compound; case; functional; remark; result
Zn on Hf's site in free-standing monolayer 1T-HfS2; -; hybrid DFT (HSE06); such sites, shapes and spins missed their lab check; "net spin moment (charge 0) 0.0 μB; distance from the Zn atom to its nearest neighbour, S (charge 0) 2.26 Å; Bader charge of the Zn atom (charge 0) 0.95 e; net spin moment (charge -1) 1 μB; distance from the Zn atom to its nearest neighbour, S (charge -1) 2.37 Å; Bader charge of the Zn atom (charge -1) 1.02 e"
O vacancy with 2 N in place of 2 O beside it near the interface of amorphous Al2O3 on amorphous InGaZnO4; z = 6.4 Å into amorphous InGaZnO4, with z = 0 at interface 1; hybrid DFT (HSE06); one site in one model; "net spin moment (charge state +5) 1 μB; largest Hirshfeld spin of one atom, on N (charge state +5) 0.52 μB"
S atom substituted for the As of an As dangling bond backed by one As, one Ga and one In, near the interface of Al2O3 on As-terminated In0.5Ga0.5As(001); 1.3 Å deep in In0.5Ga0.5As, measured from interface 2, its As-terminated (001) bottom face adjoining Al2O3; hybrid DFT (HSE06); one site in one model; "net spin moment (charge state 0) 0.00 μB; length of the S atom's shortest bond, to As (charge state 0) 2.326 Å; intrinsic atomic orbital (IAO) charge of the S atom (charge state 0) -0.21 e"
V_Ga near the interface of pseudomorphic Al0.5Ga0.5N on GaN(0001); 3.6 Å into the GaN from interface 1 (Ga-face (0001) GaN against Al0.5Ga0.5N), site bonded to 4 N; hybrid DFT (HSE06); "one site in one model; a broken-symmetry spin state"; "net spin moment (charge state +1) 0.00 μB; shortest distance across the vacancy, N-N (charge state +1) 3.59 Å; largest Hirshfeld spin of one atom, on N (charge state +1) 0.76 μB"
O vacancy near the interface of orthorhombic Hf0.5Zr0.5O2(100) on amorphous Al2O3; d = 2.1 Å from interface 1 into the orthorhombic Hf0.5Zr0.5O2 layer, nearest neighbours 2 Hf, 1 Zr; hybrid DFT (HSE06); one site in one model; "net spin moment (charge state -2) 0.00 μB; shortest distance across the vacancy, Zr-Hf (charge state -2) 3.26 Å"
near-interfacial interstitial C in a stack of nitrided SiO2 on the polar faces of 4H-SiC; 0.6 Å into the amorphous SiO2 from interface 2, the C face, (000-1), of 4H-SiC against nitrided SiO2, bonded to 1 N + 1 O + 1 Si at charge +2, bonded to 1 N + 1 O + 2 Si at charge -2; hybrid DFT (HSE06); one site in one model; "net spin moment (charge state 0) 0.00 μB; length of the C atom's shortest bond, to O (charge state 0) 1.248 Å; intrinsic atomic orbital (IAO) charge of the C atom (charge state 0) 0.08 e"
O_i near the o-Hf0.5Zr0.5O2(100)/a-SiO2 interface; 0.1 Å into the orthorhombic Hf0.5Zr0.5O2 from interface 1, bonded to 2 Hf + 1 Zr at charge +1, bonded to 1 Hf + 1 Si + 1 Zr at charge -2; hybrid DFT (HSE06); "one site in one model; the defect moves or rebonds away from this site"; "net spin moment (charge state 0) 0.00 μB; length of the O atom's shortest bond, to Hf (charge state 0) 2.041 Å; intrinsic atomic orbital (IAO) charge of the O atom (charge state 0) -0.79 e"
nitrogen on the oxygen site with added hydrogen near the interface of a-Al2O3 on a-InGa3Zn2O8; z = 2.5 Å into amorphous InGa3Zn2O8, with z = 0 at interface 1; hybrid DFT (HSE06); "one site in one model; the passivant doesn't stay bonded at the defect"; "net spin moment (charge state +3) 1 μB; largest Hirshfeld spin of one atom, on N (charge state +3) 0.67 μB"
an N dangling bond (backed by two Si) with O in place of the N near the interface of Si3N4 on the polar faces of GaN; 2.7 Å into the amorphous Si3N4 from interface 1, the Ga face, (0001), of GaN against Si3N4; hybrid DFT (HSE06); one site in one model; "net spin moment (charge state 0) 0.00 μB; length of the O atom's shortest bond, to Si (charge state 0) 1.641 Å; intrinsic atomic orbital (IAO) charge of the O atom (charge state 0) -0.89 e"
near-interface V_O–F complex for SiO2 on Si0.75Ge0.25(110) pseudomorphically strained to Si; z = 0.3 Å into amorphous SiO2, with z = 0 at interface 1; hybrid DFT (HSE06); one site in one model; "net spin moment (charge state +1) 0.00 μB; length of the F atom's shortest bond, to Si (charge state +1) 1.704 Å; intrinsic atomic orbital (IAO) charge of the F atom (charge state +1) -0.46 e"
oxygen-vacancy–nitrogen complex near the interface of an amorphous HfO2 film on amorphous SiO2; z = 0.3 Å into amorphous HfO2, with z = 0 at interface 1; hybrid DFT (HSE06); one site in one model; "net spin moment (charge state +2) 1 μB; length of the N atom's shortest bond, to O (charge state +2) 1.357 Å; intrinsic atomic orbital (IAO) charge of the N atom (charge state +2) -0.34 e; largest Hirshfeld spin of one atom, on N (charge state +2) 0.62 μB"
O interstitial near the amorphous La2O3/amorphous SiO2 interface; on the a-La2O3 side, 1.8 Å from interface 1, bonds to La: 4 at charge +2, 4 at charge -2; hybrid DFT (HSE06); "one site in one model; the defect moves or rebonds away from this site; its depth differs with its charge"; "net spin moment (charge state +2) 0.00 μB; length of the O atom's shortest bond, to La (charge state +2) 2.249 Å; intrinsic atomic orbital (IAO) charge of the O atom (charge state +2) -0.75 e"